Computed values

SnGeSb4Te8 (C2/m) by r2SCAN+rVV10 -> CBM effective mass 0.10 mₑ
monoclinic Cu3V2O8 (copper(II) orthovanadate) (P2_1/c) by r2SCAN (remark: not the ground state) -> heat of formation -1.71 eV/atom
monoclinic Ga2AlP3 (C2), (100)-oriented surface, 17.3-Å-thick slab by r2SCAN -> computed band gap E_g 1.44 eV
cubic CaSnF6 (Fm-3m), (001)-oriented surface, 8.4-Å-thick slab by HSE06 -> computed band gap E_g 7.61 eV